Calculated properties

Q: What does DFT (PBEsol) give for Ni12Co5FeMn2 (space group Pm)?
A: The volume is 10.6 Å³/atom.